When the gas-phase reaction SnCl$_2$ + CH$_3$OH → Sn(CH$_3$O)Cl + HCl is calculated with collision-limit rate theory on PBE0-D3(BJ)//ωB97X-D3(BJ) (remark: the same calculation in ωB97M-V missed its lab check on rates; no saddle was found, and the real rate may be far lower), the log10 rate constant (upper bound, cm3 molecule-1 s-1, 100 °C, high-P limit) is -17.8, the log10 rate constant (upper bound, cm3 molecule-1 s-1, 200 °C, high-P limit) is -16.2, the log10 rate constant (upper bound, cm3 molecule-1 s-1, 300 °C, high-P limit) is -15.1 and the log10 rate constant (upper bound, cm3 molecule-1 s-1, 400 °C, high-P limit) is -14.3.
We ran collision-limit rate theory on PW6B95-D3(BJ)//ωB97X-D3(BJ) on the homogeneous gas reaction MoO$_2$I$_2$ + SiH$_3$ → MoO$_2$I + SiH$_3$I (abstraction route) (remark: not checked against measurements; no saddle was found, and the real rate may be far lower) and found that its log10 rate constant (upper bound, cm3 molecule-1 s-1, 100 °C, high-P limit) is -9.4, its log10 rate constant (upper bound, cm3 molecule-1 s-1, 200 °C, high-P limit) is -9.3, its log10 rate constant (upper bound, cm3 molecule-1 s-1, 300 °C, high-P limit) is -9.3 and its log10 rate constant (upper bound, cm3 molecule-1 s-1, 400 °C, high-P limit) is -9.3.
We ran collision theory for hard spheres 5 Å across on the gas-phase ligand exchange MoCl5 + Al(CH3)3 → Mo(CH3)Cl4 + Al(CH3)2Cl (remark: not checked against measurements; no saddle was found, and the real rate may be far lower) and found that its log10 rate constant (upper bound, cm3 molecule-1 s-1, 100 °C, high-P limit) is -9.5, its log10 rate constant (upper bound, cm3 molecule-1 s-1, 200 °C, high-P limit) is -9.5, its log10 rate constant (upper bound, cm3 molecule-1 s-1, 300 °C, high-P limit) is -9.4 and its log10 rate constant (upper bound, cm3 molecule-1 s-1, 400 °C, high-P limit) is -9.4.
We ran collision-limit rate theory on r²SCAN-D4//ωB97X-D3(BJ) on the vapor-phase conversion of NbF$_5$ and TiCl$_4$ into NbClF$_4$ and TiCl$_3$F by exchange of ligands (remark: not checked against measurements; no saddle was found, and the real rate may be far lower; one step's saddle wasn't found in DFT) and found that its log10 rate constant (upper bound, cm3 molecule-1 s-1, 100 °C, high-P limit) is -9.7, its log10 rate constant (upper bound, cm3 molecule-1 s-1, 200 °C, high-P limit) is -9.7, its log10 rate constant (upper bound, cm3 molecule-1 s-1, 300 °C, high-P limit) is -9.6 and its log10 rate constant (upper bound, cm3 molecule-1 s-1, 400 °C, high-P limit) is -9.6.
When the gas-phase ligand exchange CoCl2 + Al(CH3)3 → Co(CH3)Cl + Al(CH3)2Cl is calculated with collision-limit rate theory on PW6B95-D3(BJ)//ωB97X-D3(BJ) (remark: not checked against measurements; no saddle was found, and the real rate may be far lower; the pair may be trapped as a complex), the log10 rate constant (upper bound, cm3 molecule-1 s-1, 100 °C, high-P limit) is -9.5, the log10 rate constant (upper bound, cm3 molecule-1 s-1, 200 °C, high-P limit) is -9.4, the log10 rate constant (upper bound, cm3 molecule-1 s-1, 300 °C, high-P limit) is -9.4 and the log10 rate constant (upper bound, cm3 molecule-1 s-1, 400 °C, high-P limit) is -9.4.
When the gas-phase reaction NbCl$_5$ + HCOOH → Nb(HCOO)Cl$_4$ + HCl is calculated with collision-limit rate theory on r²SCAN-D4//ωB97X-D3(BJ) (remark: the same calculation in ωB97M-V missed its lab check on rates; no saddle was found, and the real rate may be far lower; a second search found a slower path, over a saddle), the log10 rate constant (upper bound, cm3 molecule-1 s-1, 100 °C, high-P limit) is -9.5, the log10 rate constant (upper bound, cm3 molecule-1 s-1, 200 °C, high-P limit) is -9.5, the log10 rate constant (upper bound, cm3 molecule-1 s-1, 300 °C, high-P limit) is -9.5 and the log10 rate constant (upper bound, cm3 molecule-1 s-1, 400 °C, high-P limit) is -9.6.
We ran collision-limit rate theory on PW6B95-D3(BJ)//ωB97X-D3(BJ) on the vapor-phase conversion of ZrF$_4$ and AlH$_3$ into ZrHF$_3$ and AlH$_2$F by exchange of ligands (remark: not checked against measurements; no saddle was found, and the real rate may be far lower; the pair may be trapped as a complex) and found that its log10 rate constant (upper bound, cm3 molecule-1 s-1, 100 °C, high-P limit) is -12.7, its log10 rate constant (upper bound, cm3 molecule-1 s-1, 200 °C, high-P limit) is -11.7, its log10 rate constant (upper bound, cm3 molecule-1 s-1, 300 °C, high-P limit) is -11.0 and its log10 rate constant (upper bound, cm3 molecule-1 s-1, 400 °C, high-P limit) is -10.6.
When the gas-phase ligand exchange Ti(N(CH3)2)4 + AlH3 → TiH(N(CH3)2)3 + AlH2(N(CH3)2) is calculated with collision-limit rate theory on ωB97M-V//ωB97X-D3(BJ) (remark: not checked against measurements; no saddle was found, and the real rate may be far lower; the pair may be trapped as a complex), the log10 rate constant (upper bound, cm3 molecule-1 s-1, 100 °C, high-P limit) is -9.4, the log10 rate constant (upper bound, cm3 molecule-1 s-1, 200 °C, high-P limit) is -9.3, the log10 rate constant (upper bound, cm3 molecule-1 s-1, 300 °C, high-P limit) is -9.3 and the log10 rate constant (upper bound, cm3 molecule-1 s-1, 400 °C, high-P limit) is -9.3.
When the gas-phase ligand exchange SiH2Cl2 + Al(N(CH3)2)3 → SiH2ClN(CH3)2 + Al(N(CH3)2)2Cl is calculated with collision theory for hard spheres 5 Å across (remark: not checked against measurements; no saddle was found, and the real rate may be far lower), the log10 rate constant (upper bound, cm3 molecule-1 s-1, 100 °C, high-P limit) is -9.6, the log10 rate constant (upper bound, cm3 molecule-1 s-1, 200 °C, high-P limit) is -9.5, the log10 rate constant (upper bound, cm3 molecule-1 s-1, 300 °C, high-P limit) is -9.5 and the log10 rate constant (upper bound, cm3 molecule-1 s-1, 400 °C, high-P limit) is -9.4.
When the exchange reaction BF3(g) + AlCl3(g) → BClF2(g) + AlCl2F(g) is calculated with collision-limit rate theory on PBE0-D3(BJ)//ωB97X-D3(BJ) (remark: not checked against measurements; no saddle was found, and the real rate may be far lower), the log10 rate constant (upper bound, cm3 molecule-1 s-1, 100 °C, high-P limit) is -14.5, the log10 rate constant (upper bound, cm3 molecule-1 s-1, 200 °C, high-P limit) is -13.2, the log10 rate constant (upper bound, cm3 molecule-1 s-1, 300 °C, high-P limit) is -12.3 and the log10 rate constant (upper bound, cm3 molecule-1 s-1, 400 °C, high-P limit) is -11.7.
We ran collision theory for hard spheres 5 Å across on the gas-phase oxidative addition Ir(C2H4)Cp + HCl → IrH(C2H4)CpCl (remark: not checked against measurements; no saddle was found, and the real rate may be far lower; may be far slower at low pressure) and found that its log10 rate constant (upper bound, cm3 molecule-1 s-1, 100 °C, high-P limit) is -9.4, its log10 rate constant (upper bound, cm3 molecule-1 s-1, 200 °C, high-P limit) is -9.4, its log10 rate constant (upper bound, cm3 molecule-1 s-1, 300 °C, high-P limit) is -9.3 and its log10 rate constant (upper bound, cm3 molecule-1 s-1, 400 °C, high-P limit) is -9.3.
We ran collision theory for hard spheres 5 Å across on the insertion channel of the gas-phase SiF$_2$ + NbCl$_5$ reaction leading to Nb(SiClF$_2$)Cl$_4$ (remark: not checked against measurements; no saddle was found, and the real rate may be far lower; may be far slower at low pressure) and found that its log10 rate constant (upper bound, cm3 molecule-1 s-1, 100 °C, high-P limit) is -9.5, its log10 rate constant (upper bound, cm3 molecule-1 s-1, 200 °C, high-P limit) is -9.5, its log10 rate constant (upper bound, cm3 molecule-1 s-1, 300 °C, high-P limit) is -9.4 and its log10 rate constant (upper bound, cm3 molecule-1 s-1, 400 °C, high-P limit) is -9.4.
We ran collision-limit rate theory on r²SCAN-D4//ωB97X-D3(BJ) on the vapor-phase conversion of MoBr$_4$ and BH$_3$ into MoHBr$_3$ and BH$_2$Br by exchange of ligands (remark: not checked against measurements; no saddle was found, and the real rate may be far lower) and found that its log10 rate constant (upper bound, cm3 molecule-1 s-1, 100 °C, high-P limit) is -12.3, its log10 rate constant (upper bound, cm3 molecule-1 s-1, 200 °C, high-P limit) is -11.2, its log10 rate constant (upper bound, cm3 molecule-1 s-1, 300 °C, high-P limit) is -10.5 and its log10 rate constant (upper bound, cm3 molecule-1 s-1, 400 °C, high-P limit) is -10.0.
When the gas-phase reaction Ru(cyclo[CHCHCHCHN])(EtCp) + SiF(OSiH3)3 → Ru(EtCp)F + Si(OSiH3)3(cyclo[NCHCHCHCH]) (second reactant: a molecular model of a fluoride; surface modeled: silica) is calculated with collision-limit rate theory on ωB97M-V//ωB97X-D3(BJ) (remark: not checked against measurements; no saddle was found, and the real rate may be far lower), the log10 rate constant (upper bound, cm3 molecule-1 s-1, 100 °C, high-P limit) is -41.0, the log10 rate constant (upper bound, cm3 molecule-1 s-1, 200 °C, high-P limit) is -34.0, the log10 rate constant (upper bound, cm3 molecule-1 s-1, 300 °C, high-P limit) is -29.5 and the log10 rate constant (upper bound, cm3 molecule-1 s-1, 400 °C, high-P limit) is -26.3.
We ran collision-limit rate theory on ωB97M-V//ωB97X-D3(BJ) on the gas-phase ligand exchange NbCl5 + AlI3 → NbCl4I + AlClI2 (remark: not checked against measurements; no saddle was found, and the real rate may be far lower) and found that its log10 rate constant (upper bound, cm3 molecule-1 s-1, 100 °C, high-P limit) is -9.8, its log10 rate constant (upper bound, cm3 molecule-1 s-1, 200 °C, high-P limit) is -9.7, its log10 rate constant (upper bound, cm3 molecule-1 s-1, 300 °C, high-P limit) is -9.7 and its log10 rate constant (upper bound, cm3 molecule-1 s-1, 400 °C, high-P limit) is -9.7.
We ran collision-limit rate theory on PW6B95-D3(BJ)//ωB97X-D3(BJ) on the gas-phase ligand exchange HfCl4 + AlH3 → HfHCl3 + AlH2Cl (remark: not checked against measurements; no saddle was found, and the real rate may be far lower) and found that its log10 rate constant (upper bound, cm3 molecule-1 s-1, 100 °C, high-P limit) is -13.1, its log10 rate constant (upper bound, cm3 molecule-1 s-1, 200 °C, high-P limit) is -12.0, its log10 rate constant (upper bound, cm3 molecule-1 s-1, 300 °C, high-P limit) is -11.2 and its log10 rate constant (upper bound, cm3 molecule-1 s-1, 400 °C, high-P limit) is -10.7.